First-principles data

According to PBEsol on HSE06 geometries, P on Si's site next to a vacancy of Si in ZrSiO4 (space group I41/amd) (charge 0, spin 1/2, about Cs symmetry) has a total spin population on the O atoms of 1.02 electrons, a total spin population on the P atoms of 0.00 electrons, a total spin population on the Si atoms of 0.00 electrons and a total spin population on the Zr atoms of -0.02 electrons.

At the r²SCAN on HSE06 geometries level, a ruthenium-on-tin substitution (RuSn) in cassiterite (SnO2) (charge 0, spin 1, approx. D2h) shows a total spin population on the O atoms of 0.51 electrons, a total spin population on the Ru atoms of 1.49 electrons and a total spin population on the Sn atoms of 0.00 electrons.

According to PBEsol on HSE06 geometries, an osmium-on-silicon substitution (OsSi) in α-quartz SiO2 (space group #154) (q = +2, S = 1, approximate C2 symmetry) (remark: the ground state is unsure) has a total spin population on the O atoms of 0.93 electrons, a total spin population on the Os atoms of 1.03 electrons and a total spin population on the Si atoms of 0.03 electrons.

According to DD-PBE0 on HSE06 geometries, Tc on Ti's site in tetragonal SrTiO3 (space group I4/mcm) (charge -1, spin 1, about C2h symmetry) (remark: some of the distortion may be the host's own) has a total spin population on the O atoms of 0.48 electrons, a total spin population on the Sr atoms of 0.00 electrons, a total spin population on the Tc atoms of 1.68 electrons and a total spin population on the Ti atoms of -0.16 electrons.